At the PBEsol level, cubic IrPTe in #198 shows a K$_{0}$ of 175 GPa.

At the PET-OMat-S (machine-learned potential) level, orthorhombic V$_{3}$CuAg in #63 shows a K$_{0}$ of 147 GPa.

At the SevenNet-0 (machine-learned potential) level, YNi2In in P63/mmc shows a K$_{0}$ of 100 GPa.

At the PBEsol level, Sc6Bi3TeSe2 in C2/m shows a K$_{0}$ of 73 GPa.

According to PBEsol, tetragonal WRh$_{2}$Al in #123 has a K$_{0}$ of 263 GPa.

At the vdW-DF2 level, B2NP in P-4m2 shows a K$_{0}$ of 207 GPa.

At the MACE-MPA-0 (machine-learned potential) level, La6N4SO in C2/m shows a K$_{0}$ of 103 GPa.

At the PET-OMat-S (machine-learned potential) level, orthorhombic Mg$_{2}$Ge$_{3}$ in #58 shows a K$_{0}$ of 50 GPa.